Computed values

triclinic Sn2S3Se (P-1)
functional: HSE06+D3(BJ)
computed Eg: 1.44 eV

tetragonal Pd6ZrSc (P4/mmm)
functional: vdW-DF3-opt1
computed Eg: 0.00 eV

cubic CuPtRhTa (F-43m)
functional: HISS
computed Eg: 0.00 eV

Hf2InN (P63/mmc)
functional: HSE06
computed Eg: 0.00 eV

rhombohedral HgCd3SeTe3 (R3m)
functional: HISS
computed Eg: 1.16 eV

AlGaSb2O8 (P2)
functional: r²SCAN+D3(BJ)
computed Eg: 2.65 eV

In2SSeTe (Cm)
functional: PBEsol
computed Eg: 0.25 eV

tetragonal Zn2CdMg2Te5 (I-4m2)
functional: OFR2
computed Eg: 1.67 eV